[DFT-PBEsol] Au4Cu2ZrPbTe8 (Amm2): density of states within about 0.4 eV of the Fermi level = 0.529 states/eV per atom, highest zone-centre vibration of the computed cell = 203.0 cm⁻¹, energy of mixing from Au2CuPbTe4 and Au2CuZrTe4 in the I-42m structure = 1.591 meV/atom
[DFT (r2SCAN)] YRh2GaSi (P4/nmm): density of states within about 0.4 eV of the Fermi level = 0.537 states/eV per atom
[WC] Ba4YO5 (I4): density of states within about 0.4 eV of the Fermi level = 0.219 states/eV per atom
[HISS] Sr2Mg4Sn3Bi (P-4m2): density of states within about 0.4 eV of the Fermi level = 0.111 states/eV per atom
[hybrid DFT (HSE06)] La5Co2Ge (Fmmm), neutral antisite germanium on the cobalt sublattice (GeCo), cell size N_atoms = 32: density of states within about 0.4 eV of the Fermi level = 0.666 states/eV per atom
[DFT-PBEsol] Sc3Pt4In (R-3m), neutral antisite scandium on the indium sublattice (ScIn), cell size N_atoms = 32: density of states within about 0.4 eV of the Fermi level = 0.529 states/eV per atom
[r²SCAN+rVV10] ScGeSbSe4 (R3m), neutral selenium vacancy defect (VSe) (next to 3 Ge), cell size N_atoms = 28: density of states within about 0.4 eV of the Fermi level = 0.344 states/eV per atom
[hybrid DFT (HSE06)] ordered Mg0.5Zn1.5LaGa2 (C222), silicon dopant on a gallium site (SiGa) (site 2 of 3), site fraction 1/12: density of states within about 0.4 eV of the Fermi level = 0.264 states/eV per atom
[HISS] Ti5Sn2 (C2/m), niobium dopant on a titanium site (NbTi) (site 1 of 3), site fraction 1/20: density of states within about 0.4 eV of the Fermi level = 0.595 states/eV per atom
[DFT (LDA)] HfCoNi4 (F-43m), gold dopant on a nickel site (AuNi), site fraction 1/16: density of states within about 0.4 eV of the Fermi level = 1.354 states/eV per atom, spin polarisation near the Fermi level = -50.57 %, net spin moment of the cell = 8.333 μB, largest spin moment on one atom = 1.440 μB
[hybrid DFT (HSE06)] Fe2Co3 (P-6m2): density of states within about 0.4 eV of the Fermi level = 0.403 states/eV per atom, spin polarisation near the Fermi level = -43.80 %, largest spin moment on one atom = 3.266 μB
[AM05] SrCuO2 (Cmcm), Nb substituting for Cu, 1 in 8: density of states within about 0.4 eV of the Fermi level = 0.263 states/eV per atom
[hybrid DFT (HSE06)] Ti3AuN2 (P63/mmc): density of states within about 0.4 eV of the Fermi level = 0.417 states/eV per atom
[HSEsol] Y4AsTe3 (Cmmm), phosphorus dopant on an arsenic site (PAs), site fraction 1/4: density of states within about 0.4 eV of the Fermi level = 0.355 states/eV per atom
[DFT-PBEsol] Ba2Mg4GaSn3 (P-4m2), neutral Ba interstitial, 30-atom cell: density of states within about 0.4 eV of the Fermi level = 0.276 states/eV per atom
[DFT (r2SCAN)] HfNb5Mn4Ru2 (Imm2), middle pair: density of states within about 0.4 eV of the Fermi level = 0.430 states/eV per atom, interaction energy of the pair (negative for attraction) = -0.231 eV
[hybrid DFT (HSE06)] Sr2Ir2InSi (P4mm): density of states within about 0.4 eV of the Fermi level = 0.385 states/eV per atom
[DFT-PBEsol] Ta8VMo3 (I4mm): density of states within about 0.4 eV of the Fermi level = 1.074 states/eV per atom, shear modulus (Hill average) = 67.69 GPa, Young's modulus (Hill average) = 184.4 GPa, highest zone-centre vibration of the computed cell = 231.3 cm⁻¹, energy of mixing from Ta2Mo and Ta2V in the P4/mmm structure = 0.375 meV/atom, Poisson's ratio (Hill average) = 0.362
[DFT (r2SCAN)] YPdSn (P-62m), Zr substituting for Y, 11.1% Zr: density of states within about 0.4 eV of the Fermi level = 0.356 states/eV per atom
[DFT (r2SCAN)] MgSc2Ge2 (P4/mbm): density of states within about 0.4 eV of the Fermi level = 0.324 states/eV per atom
[DFT-PBEsol] Ba2RhAgN (P4/mmm): density of states within about 0.4 eV of the Fermi level = 0.394 states/eV per atom, shear modulus (Hill average) = 29.52 GPa, Young's modulus (Hill average) = 76.67 GPa, elastic constant C11 = 100.9 GPa, elastic constant C12 = 22.34 GPa, elastic constant C13 = 29.51 GPa
[DFT (r2SCAN)] Au8CdCu5Zn2 (Cm), large pair separation: density of states within about 0.4 eV of the Fermi level = 0.271 states/eV per atom
[WC] NbO (Pm-3m): density of states within about 0.4 eV of the Fermi level = 0.404 states/eV per atom
[MS0] W3Rh5 (Amm2): density of states within about 0.4 eV of the Fermi level = 0.710 states/eV per atom
[r²SCAN-L] Pt9In2Bi (P4/mmm): density of states within about 0.4 eV of the Fermi level = 0.512 states/eV per atom
[r²SCAN+D3(BJ)] Sc3As2 (Pnma): density of states within about 0.4 eV of the Fermi level = 0.713 states/eV per atom
[DFT-PBEsol] Sr4Ir2Cd3In (Cm): density of states within about 0.4 eV of the Fermi level = 0.578 states/eV per atom, energy of mixing from Sr2IrCd2 and Sr2IrIn2 in the C2/m structure = -6.624 meV/atom
[HSEsol] hcp Al, germanium substitutional (GeAl), 3.12% Ge-doped: density of states within about 0.4 eV of the Fermi level = 0.360 states/eV per atom
[SG4] Ti4GaC2As (P-6m2): density of states within about 0.4 eV of the Fermi level = 0.476 states/eV per atom
[DFT (LDA)] YPdGa2 (Cmcm): density of states within about 0.4 eV of the Fermi level = 0.431 states/eV per atom
[DFT (r2SCAN)] TiVS4 (I41md): density of states within about 0.4 eV of the Fermi level = 0.598 states/eV per atom
[DFT (r2SCAN)] Mn3Co4Pt (P-4m2), iridium dopant on a cobalt site (IrCo) (site 2 of 3), site fraction 1/16 (remark: doubtful: the cells may be in different spin or electronic states, so their differences needn't come from the stated change): density of states within about 0.4 eV of the Fermi level = 0.628 states/eV per atom, spin polarisation near the Fermi level = -39.79 %, net spin moment of the cell = 32.25 μB